Computed values

PBEsol+D3(BJ) gives a two-dimensional crystal of indium(II) selenide (+1.6% uniaxial strain along a shortest lattice vector, other dimensions held) an effective mass of electrons of 0.17 m0. DFT (LDA) gives trigonal SrAlGeH (P3m1) (+2% biaxial strain in the (10-10) plane) an effective mass of electrons of 0.21 m0. PBEsol+D3(BJ) predicts that Ga4Al2P3As3 (Pm) (+3.6% uniaxial strain along [100]) has an effective mass of electrons of 0.20 m0. DFT-PBEsol gives orthorhombic LaScAl2O6 (Imm2) an effective mass of electrons of 1.59 m0. hybrid DFT (HSE06) gives orthorhombic Fr3KBr4 (Cmmm) (+3% uniaxial strain along [010]) an effective mass of electrons of 0.36 m0. DFT (LDA) gives monoclinic C7H5IO2 (P2_1) an effective mass of electrons of 4.31 m0. In experiments on unstrained TiO2 (anatase, I41/amd), the electron mass is 1 m_e (single crystal). DFT-PBEsol gives baddeleyite-type titanium(IV) oxide (+3% uniaxial strain along [010], other dimensions held) an effective mass of electrons of 1.56 m0. hybrid DFT (HSE06) predicts that trigonal Mg3Ga3Si2SbO14 (P321) has an effective mass of electrons of 0.38 m0. rev-vdW-DF2 gives CuNCO (P21/m) (-0.75% biaxial strain in the (001) plane) (remark: doubtful: it relaxed to a cell whose proportions differ from the given one's by over 8%) an effective mass of electrons of 1.08 m0. HSE06+D3 gives C7H6FN3O4S2 (P1) (+2.4% biaxial strain in the (001) plane, other dimensions held) (remark: doubtful) an effective mass of electrons of 7.19 m0. optPBE-vdW predicts that ZnN6 (C2) (-3% biaxial strain in the (001) plane, other dimensions held) (remark: doubtful) has an effective mass of electrons of 1.52 m0. HSE12s gives orthorhombic carbon diselenide (Pbcn) (remark: doubtful) an effective mass of electrons of 1.22 m0. DFT (r2SCAN) predicts that trigonal In3Ga3P2As4 (P3m1) has an effective mass of electrons of 0.04 m0. DFT-PBEsol gives monoclinic Al2Ti2O7 (C2/c) (at 3 GPa) an effective mass of electrons of 2.27 m0. LAK gives PbSi4O9 (P-6c2) an effective mass of electrons of 0.96 m0. rVV10 gives monoclinic CH6N4O4 (P2_1/c) (at 4 GPa) (remark: doubtful) an effective mass of electrons of 3.93 m0.